formula & space group & case & functional & remark & result \\
\hline
TaHfCa$_2$N$_4$ & P2/m & neutral N$_\text{i}$, 32-atom host supercell & HSE & - & mean density of states in a window of roughly ±0.4 eV centred on E$_F$ 0.169 states/eV per atom \\
NbHfAlO$_6$ & P4$_2$nm & - & GGA-PBEsol & - & incompressibility 219 GPa \\
Sn$_2$VTiS$_8$ & P2/m & free-standing 2D crystal, thickness 1 layer & rVV10 & doubtful: the cells may differ in a second way, such as a distortion that only some of them made, so their differences needn't come from the stated change & workfunction 6.3 eV \\
discandium trisulfide & Fddd & Ru$_\text{Sc}$ (site 2 of 2), 1/16 substitution & PBEsol+DMFT & - & largest screened d-shell local moment in the paramagnetic phase 0.830 μB; largest instantaneous d-shell moment m$_{inst}$ 1.508 μB \\